MACE-MPA-0 (machine-learned potential) gives BaMgCu<sub>2</sub>Si<sub>2</sub> (P-3m1, #164) an elastic modulus C<sub>44</sub> of 32.85 GPa, a Poisson's ratio from the Hill-averaged bulk and shear moduli of 0.247, a polycrystalline longitudinal sound velocity of 4.874 km/s, a polycrystalline transverse sound velocity of 2.825 km/s and a Debye temperature (elastic) of 343.2 K.

HSE06 predicts that CdPdNiIn (F-43m, #216) has an elastic modulus C<sub>44</sub> of 63.68 GPa and a Poisson's ratio from the Hill-averaged bulk and shear moduli of 0.387.

SevenNet-0 (machine-learned potential) predicts that Hf<sub>4</sub>ZnGaO<sub>2</sub> (P-6m2, #187) has an elastic modulus C<sub>44</sub> of 89.38 GPa, a Poisson's ratio from the Hill-averaged bulk and shear moduli of 0.313, a polycrystalline longitudinal sound velocity of 4.629 km/s, a polycrystalline transverse sound velocity of 2.417 km/s and a Debye temperature (elastic) of 323.1 K.

LDA predicts that Hf<sub>2</sub>MoPd (Fm-3m, #225) has an elastic modulus C<sub>44</sub> of 76.66 GPa, a Poisson's ratio from the Hill-averaged bulk and shear moduli of 0.316, a polycrystalline longitudinal sound velocity of 4.658 km/s, a polycrystalline transverse sound velocity of 2.416 km/s and a Debye temperature (elastic) of 313.4 K.

MACE-MPA-0 (machine-learned potential) predicts that LiMg<sub>3</sub>Ge<sub>8</sub> (R-3m, #166) has an elastic modulus C<sub>44</sub> of 18.69 GPa, a Poisson's ratio from the Hill-averaged bulk and shear moduli of 0.312, a polycrystalline longitudinal sound velocity of 4.266 km/s, a polycrystalline transverse sound velocity of 2.228 km/s and a Debye temperature (elastic) of 269.3 K.

PET-OMAD-S (machine-learned potential) gives TaZn<sub>2</sub>Al (P4/mmm, #123) an elastic modulus C<sub>44</sub> of 89.74 GPa, a Poisson's ratio from the Hill-averaged bulk and shear moduli of 0.271, a polycrystalline longitudinal sound velocity of 4.991 km/s, a polycrystalline transverse sound velocity of 2.798 km/s and a Debye temperature (elastic) of 378.5 K.

PBEsol predicts that Mo4ZnSiC2 (P-6m2) has an elastic modulus C<sub>44</sub> of 143.6 GPa, a Poisson's ratio from the Hill-averaged bulk and shear moduli of 0.277, a polycrystalline longitudinal sound velocity of 6.729 km/s, a polycrystalline transverse sound velocity of 3.735 km/s and a Debye temperature (elastic) of 530.0 K.

PET-OMat-S (machine-learned potential) predicts that PdPtBr<sub>6</sub> (R-3, #148) has an elastic modulus C<sub>44</sub> of 6.71 GPa, a Poisson's ratio from the Hill-averaged bulk and shear moduli of 0.360, a polycrystalline longitudinal sound velocity of 2.358 km/s, a polycrystalline transverse sound velocity of 1.103 km/s and a Debye temperature (elastic) of 123.1 K.

PET-MAD-S 1.6 (machine-learned potential) gives TiPtAu (P4/nmm) an elastic modulus C<sub>44</sub> of 69.67 GPa and a Poisson's ratio from the Hill-averaged bulk and shear moduli of 0.367.

MACE-MPA-0 (machine-learned potential) predicts that HfTi2C3 (P3m1) has an elastic modulus C<sub>44</sub> of 43.32 GPa, a Poisson's ratio from the Hill-averaged bulk and shear moduli of 0.377, a polycrystalline longitudinal sound velocity of 6.082 km/s, a polycrystalline transverse sound velocity of 2.707 km/s and a Debye temperature (elastic) of 377.6 K.

PET-OMAD-S (machine-learned potential) predicts that WZrGe2 (P-6m2) (remark: doubtful: it relaxed to a cell whose proportions differ from the given one's by over 8%) has an elastic modulus C<sub>44</sub> of 125.3 GPa, a Poisson's ratio from the Hill-averaged bulk and shear moduli of 0.351, a polycrystalline longitudinal sound velocity of 4.424 km/s, a polycrystalline transverse sound velocity of 2.121 km/s and a Debye temperature (elastic) of 273.8 K.

PET-OMAD-S (machine-learned potential) predicts that In<sub>3</sub>TiRh<sub>4</sub> (P4/mmm, #123) has an elastic modulus C<sub>44</sub> of 81.65 GPa, a Poisson's ratio from the Hill-averaged bulk and shear moduli of 0.332, a polycrystalline longitudinal sound velocity of 4.948 km/s, a polycrystalline transverse sound velocity of 2.480 km/s and a Debye temperature (elastic) of 330.4 K.

PET-OMat-S (machine-learned potential) gives Mg<sub>2</sub>HgZn<sub>2</sub>S<sub>5</sub> (R3m, #160) an elastic modulus C<sub>44</sub> of 18.52 GPa, a Poisson's ratio from the Hill-averaged bulk and shear moduli of 0.333, a polycrystalline longitudinal sound velocity of 4.680 km/s, a polycrystalline transverse sound velocity of 2.341 km/s and a Debye temperature (elastic) of 276.4 K.

PET-OMAD-S+D3(BJ) (machine-learned potential) gives Sb2S2Te (R-3m) an elastic modulus C<sub>44</sub> of 36.06 GPa and a Poisson's ratio from the Hill-averaged bulk and shear moduli of 0.290.

MACE-MPA-0 (machine-learned potential) predicts that VMo<sub>3</sub> (P4/mmm, #123) has an elastic modulus C<sub>44</sub> of 69.38 GPa, a Poisson's ratio from the Hill-averaged bulk and shear moduli of 0.350, a polycrystalline longitudinal sound velocity of 6.756 km/s, a polycrystalline transverse sound velocity of 3.246 km/s and a Debye temperature (elastic) of 438.3 K.

rVV10 predicts that ZrPtS<sub>2</sub>Se<sub>2</sub> (P-3m1, #164) has an elastic modulus C<sub>44</sub> of 12.18 GPa and a Poisson's ratio from the Hill-averaged bulk and shear moduli of 0.252.

HSE06 gives ordered Ba<sub>0.5</sub>Sr<sub>0.5</sub>Si<sub>2</sub> (F-43m, #216) an elastic modulus C<sub>44</sub> of 22.01 GPa, a Poisson's ratio from the Hill-averaged bulk and shear moduli of 0.219, a polycrystalline longitudinal sound velocity of 3.923 km/s, a polycrystalline transverse sound velocity of 2.353 km/s and a Debye temperature (elastic) of 267.6 K.

PET-OMAD-S (machine-learned potential) gives V<sub>4</sub>C (I4<sub>1</sub>/amd, #141) an elastic modulus C<sub>44</sub> of 90.47 GPa, a Poisson's ratio from the Hill-averaged bulk and shear moduli of 0.321, a polycrystalline longitudinal sound velocity of 7.539 km/s, a polycrystalline transverse sound velocity of 3.872 km/s and a Debye temperature (elastic) of 572.2 K.

SevenNet-0 (machine-learned potential) gives MgHf4InC2 (P-6m2) an elastic modulus C<sub>44</sub> of 27.15 GPa, a Poisson's ratio from the Hill-averaged bulk and shear moduli of 0.336, a polycrystalline longitudinal sound velocity of 3.970 km/s, a polycrystalline transverse sound velocity of 1.975 km/s and a Debye temperature (elastic) of 250.5 K.

PET-MAD-S 1.6 (machine-learned potential) gives Ca4AsS2Cl (I4/mmm) an elastic modulus C<sub>44</sub> of 26.69 GPa, a Poisson's ratio from the Hill-averaged bulk and shear moduli of 0.219, a polycrystalline longitudinal sound velocity of 5.718 km/s, a polycrystalline transverse sound velocity of 3.430 km/s and a Debye temperature (elastic) of 389.3 K.

PBEsol predicts that BeHg2ZnTe4 (R3m) has an elastic modulus C<sub>44</sub> of 16.81 GPa, a Poisson's ratio from the Hill-averaged bulk and shear moduli of 0.326, a polycrystalline longitudinal sound velocity of 3.204 km/s, a polycrystalline transverse sound velocity of 1.629 km/s and a Debye temperature (elastic) of 175.7 K.

GFN1-xTB (tight binding) gives In4PAs3 (P3m1) an elastic modulus C<sub>44</sub> of 12.58 GPa, a Poisson's ratio from the Hill-averaged bulk and shear moduli of 0.368, a Vickers hardness (empirical model) of 2.466 GPa, a polycrystalline longitudinal sound velocity of 3.813 km/s, a polycrystalline transverse sound velocity of 1.744 km/s and a Debye temperature (elastic) of 193.5 K.

PBEsol predicts that Cd6S5Te (P3m1) has an elastic modulus C<sub>44</sub> of 13.28 GPa, a Poisson's ratio from the Hill-averaged bulk and shear moduli of 0.373, a polycrystalline longitudinal sound velocity of 3.889 km/s, a polycrystalline transverse sound velocity of 1.751 km/s and a Debye temperature (elastic) of 198.1 K.

PET-MAD-S 1.6 (machine-learned potential) predicts that Ta2W4Ti (R-3m) has an elastic modulus C<sub>44</sub> of 69.47 GPa, a Poisson's ratio from the Hill-averaged bulk and shear moduli of 0.325, a polycrystalline longitudinal sound velocity of 4.195 km/s, a polycrystalline transverse sound velocity of 2.136 km/s and a Debye temperature (elastic) of 279.8 K.